First-principles data

Formula & System & Functional & Remark & Molecular adsorption energy (negative if bound) [eV] \\
\hline
amorphous Al$_2$O$_3$ with 7.2 OH per 100 Å² of surface & H2 adsorbed on a full inhibitor layer of isopropanol (bound by iPrOH + OH* → C3H7O* + H2O; 3.6 per nm²), slab cell with a surface area of 1.11 nm² & HSE06-D3(BJ)//r2SCAN+rVV10 & r2SCAN+rVV10 missed its lab check on layers' densities and losses; one patch of a glass that a learned potential made; the slab has a lower form & -0.11 \\
amorphous HfO$_2$ with 6.7 OH per 100 Å² of surface & tetrakis(ethylmethylamido)hafnium adsorbed on a full inhibitor layer of trimethoxy(propyl)silane (bound by Si(nPr)(OMe)3 + H* → SiC5H13O2* + CH4O; 2.5 per nm²), slab cell with a surface area of 1.19 nm² & ωB97M-V//r2SCAN+rVV10 & not checked against measurements; one patch of a glass that a learned potential made & -0.85 \\
clean (110) facet of W & tetrakis(dimethylamido)hafnium adsorbed on a full inhibitor layer of bis(dimethylamino)dimethylsilane (bound by SiMe2(NMe2)2 → SiC4H12N* + C2H6N*; 1.3 per nm²), slab cell with a surface area of 1.48 nm² & rev-vdW-DF2//r2SCAN+rVV10 & not checked against measurements & -0.64 \\
amorphous Si3N4 with 4.3 NH2 and 4.3 NH per nm² & tetrakis(ethylmethylamido)hafnium adsorbed on a full inhibitor layer of acetylacetone (enol) (bound by Hacac + NH2* → C5H7O2* + NH3; 3.4 per nm²), less one molecule per cell,, 1.16 nm² cell & r2SCAN+rVV10 & not checked against measurements; crowded by its periodic images; one patch of a glass that a learned potential made; the slab has a lower form & -1.17 \\
amorphous SiO$_2$ with 4.1 OH per 100 Å² of surface & isopropoxodimethylaluminium adsorbed, slab cell with a surface area of 1.45 nm² & ωB97M-V//r2SCAN+rVV10 & not checked against measurements; one patch of a glass that a learned potential made; the reference surface relaxed to a lower form; the slab has a lower form & -1.75 \\
clean (111) facet of Cu & trimethylamine adsorbed, slab cell with a surface area of 0.88 nm² & RPBE//r2SCAN+rVV10 & not checked against measurements & 0.23 \\
clean (100) surface of TiN & WCl5 adsorbed on a full inhibitor layer of acetylacetone (enol) (bound by Hacac → C5H7O2* + ½ H2; 3.4 per nm²), slab cell with a surface area of 1.78 nm² & optB88-vdW//r2SCAN+rVV10 & not checked against measurements; the adsorbed precursor is ionized, so this holds only at about one per cell & -1.64 \\
clean (0001) facet of Ru & HfCl4 adsorbed on a full inhibitor layer of ethanethiol (bound by EtSH → C2H5S* + ½ H2; 6.3 per nm²), slab cell with a surface area of 1.57 nm² & optB88-vdW//r2SCAN+rVV10 & not checked against measurements & -0.43 \\
clean (110) facet of Mo & bis(acetylacetonato)dioxomolybdenum adsorbed on a full inhibitor layer of acetylacetone (enol) (bound by Hacac → C5H7O2* + ½ H2; 3.3 per nm²), less one molecule per cell,, slab cell with a surface area of 1.54 nm² & r2SCAN+rVV10 & not checked against measurements; the inhibitors move aside, over an unknown barrier & -2.95 \\